Simulation summary

compound & space group & case & method & work function [eV] \\
\hline
(101)-oriented tetragonal BaIr$_{2}$GaP surface & No. 107 & terminated by a half-occupied layer of Ba over Ir & r²SCAN & 2.62 \\
(10$\bar{1}$1)-oriented rhombohedral Zr$_{6}$ON surface & No. 148 & terminated by O over Zr & r²SCAN & 3.39 \\